CuAu-ordered Ga0.5In0.5Sb (space group P-4m2), under an applied pressure of 1.5 GPa by r²SCAN → unit-cell edge length a 4.437 Å, unit-cell edge length c 6.312 Å, mass density 5.721 g/cc, average nearest-neighbor distance ⟨dNN⟩ 2.692 Å, Sb-site bond length averaged over the 4 nearest neighbours 2.724 Å
Zn4SSeTe2 (space group Pm), under an applied pressure of 1.5 GPa by GGA-PBE → unit-cell edge length a 5.795 Å, b 4.130 Å, unit-cell edge length c 8.281 Å, mass density 5.260 g/cc, average nearest-neighbor distance ⟨dNN⟩ 2.451 Å, Zn-site bond length averaged over the 4 nearest neighbours 2.530 Å
Ge2SiN4 (space group I-42d) by GGA-PBE → unit-cell edge length a 6.787 Å, unit-cell edge length c 6.660 Å, mass density 4.967 g/cc, average nearest-neighbor distance ⟨dNN⟩ 1.784 Å, min. Ge–1NN distance 1.865 Å, longest center-to-vertex distance in the Ge coordination polyhedron 1.865 Å
Ag2CuSn (space group Pm), +0.8% uniaxial strain along [010] by GGA-PBE → unit-cell edge length a 5.982 Å, b 4.720 Å, unit-cell edge length c 10.17 Å, mass density 9.208 g/cc, average nearest-neighbor distance ⟨dNN⟩ 2.833 Å, min. Ag–1NN distance 2.785 Å